Computed values

Within r2SCAN shifted to the HSE06 gap, KSi₂N₃ (space group Cmc2₁) is found to have a n(0) of 2.00, an optical permittivity ε_opt of 3.98, a refractive index n (λ = 589 nm) of 2.03, a long-wavelength Δn of 0.080, a birefringence value (Δn) at λ = 589 nm of 0.091 and a V-number of 44.

Ra₂GdCu₂CoO₇ (space group Pmmm) was studied in r2SCAN+U, where its hole effective mass along [010] equals 0.41 m0 and its mh* along a equals 0.42 m0.

Within DFT (r2SCAN), Fe3CoP2 (space group Pmc21) is found to have a formation enthalpy of -0.30 eV per atom.

Within DFT (r2SCAN), Ti2PdAu2 (space group Cmcm) is found to have a maximum ρλ over the transport axes of 27.3 ×10⁻¹⁶ Ω m².

Within r2SCAN+rVV10, K₂TlAgBr₄ (space group Cmcm) is found to have a volume of 33.3 Å3/atom.

Within DFT (r2SCAN), BaCa₂Ag₉ (space group R-3m) is found to have a spectral reflectance R(λ) at 450 nm of 68 %, a spectral reflectance R(λ) at 550 nm of 78 %, a spectral reflectance R(λ) at 633 nm of 81 % and a spectral reflectance R(λ) at 650 nm of 82 %.

Within r2SCAN+U+rVV10, MgMnSnCl₆ (space group P-31c) is found to have a magnetic moment of 0.00 μB/atom.

WCr₂B₄ (space group Immm) was studied in DFT (r2SCAN), where its maximum local spin magnetic moment μ_spin within a sphere equals 1.69 Bohr magnetons.

Mg3As2 (space group P42/nmc) was studied in DFT (r2SCAN), where its electron effective mass in the ab plane equals 0.33 m0 and its electron mass parallel to the c-axis equals 0.32 m0.

La₃RuSn (space group P-1) was studied in DFT (r2SCAN), where its volume equals 29.6 Å3/atom.

Within r2SCAN+rVV10, CsPdSe (space group C2/m) is found to have a mean Bader charge on cesium atoms of 0.76 e, a mean Bader charge on palladium atoms of -0.08 e and a mean Bader charge on selenium atoms of -0.68 e.

BaNiPdO₄ (space group Imma) was studied in r2SCAN+U, where its dNN(Pd–O) equals 2.03 angstrom, its dNN(Ni–O) equals 2.12 angstrom and its dNN(Ba–O) equals 2.38 angstrom.

Within DFT (r2SCAN), SrLa₅Au₆ (space group Cmmm) is found to have a real permittivity ε′ at 633 nm of -7.5 and an imaginary part of the dielectric function at 633 nm of 16.

Within r2SCAN+U, SrAg₃Co₄O₁₂ (space group Im-3) is found to have a spectral reflectance R(λ) at 450 nm of 34 %, a spectral reflectance R(λ) at 550 nm of 41 %, a spectral reflectance R(λ) at 633 nm of 33 % and a spectral reflectance R(λ) at 650 nm of 32 %.

Within DFT (r2SCAN), Zr₃Ir₂Zn₃ (space group P-62m) is found to have a Zr 4d orbital occupancy per atom of 3.3, an occupied Zr 4d band centre relative to EF of -2.65 eV, an Ir 5d orbital occupancy per atom of 8.1, an occupied Ir 5d band centre relative to EF of -3.32 eV, a Zn 3d orbital occupancy per atom of 10 and an occupied Zn 3d band centre relative to EF of -7.30 eV.

RbLi₂SbI₆ (space group R-3) was studied in r2SCAN shifted to the HSE06 gap with spin–orbit coupling, where its n(E ⊥ c) at 589 nm equals 2.41 and its real part of the refractive index for E ∥ c at 589 nm equals 2.29.

Ac₂HgF₈ (space group C2/m) was studied in DFT (r2SCAN), where its mean Bader charge on mercury atoms equals 1.38 e, its mean Bader charge on actinium atoms equals 2.50 e and its mean Bader charge on fluorine atoms equals -0.80 e.

Within r2SCAN+rVV10, C₁₉H₁₃BrO₃S (space group P-1) is found to have a conduction-band effective mass of 3.00 m0.

Within hybrid DFT (HSE06), orthorhombic Y2TiO5 (space group Pnma) is found to have a computed energy gap of 5.19 eV.

KGdSiSe₄ (space group P2₁) was studied in r2SCAN+rVV10, where its average spin moment ms per Gd site including the moments it induces equals 7 Bohr magnetons.

spinel Y₂MgTe₄ was studied in r2SCAN shifted to the HSE06 gap with spin–orbit coupling, where its n(0) equals 2.64, its optical permittivity ε_opt equals 6.98, its refractive index n (λ = 589 nm) equals 3.06, its lowest photon energy with direct absorption coefficient α_dir ≥ 1 μm⁻¹ equals 2.14 eV, its computed E_onset − Eg equals 1.12 eV and its lowest photon energy with direct absorption coefficient α_dir ≥ 10 μm⁻¹ equals 2.60 eV.

Within DFT (r2SCAN), ErRhGe (space group Pnma) is found to have a Drude plasma energy ħΩ_p of 3.11 eV, a √⟨v_F²⟩ of 4.30 ×10⁵ m/s, a bulk resistivity × electron mean free path of 22.9 ×10⁻¹⁶ Ω m², a lowest plasma frequency ωp of 2.65 eV, a largest principal plasma frequency of 3.57 eV and a product of bulk resistivity and mean free path (ρ0λ) along the optimal axis of 16.7 ×10⁻¹⁶ Ω m².

Tl₃Ce₂BiS₆ (space group C2/m) was studied in r2SCAN+rVV10 shifted to the HSE06 gap, where its n(0) equals 2.52, its optical permittivity ε_opt equals 6.36, its refractive index n (λ = 589 nm) equals 2.65, its long-wavelength Δn equals 0.009, its birefringence value (Δn) at λ = 589 nm equals 0.016 and its lowest photon energy with direct absorption coefficient α_dir ≥ 1 μm⁻¹ equals 3.04 eV.

Within DFT (r2SCAN), the 121Sb Mössbauer spectrum of La3Zn3Ge2SbO14 (space group P321) is found to have an isomeric shift of Sb referred to InSb of 7.96 mm/s, a Sb quadrupole coupling constant of 0.67 mm/s, a Sb-site Vzz of -1.53 ×10²¹ V/m² and a quadrupole asymmetry parameter for antimony of 0.00.